Crystal & Space group & System & Theory & Result \\
\hline
(100) monoclinic Hf$_2$Nb$_3$C$_2$N$_3$ surface & C2/m & thickness t = 4.6 Å & r2SCAN & N(E) within ~0.2 eV of E$_F$ 0.673 states/eV per atom \\
(110) L21 MnRh$_2$Al surface & - & thickness t = 4.2 Å & LDA & N(E) within ~0.2 eV of E$_F$ 0.912 states/eV per atom; max. atomic spin moment m$_s$ 3.927 μB \\
monoclinic Ca$_3$PdCu & P2$_1$/m & - & r2SCAN+SOC & N(E) within ~0.2 eV of E$_F$ 0.447 states/eV per atom \\
TiVGe & P4/nmm & (001) surface, 7.0 Å film & r2SCAN+SOC & N(E) within ~0.2 eV of E$_F$ 0.785 states/eV per atom; max. atomic spin moment m$_s$ 0.901 μB; maximum magnitude of the site-projected orbital moment 0.011 μB \\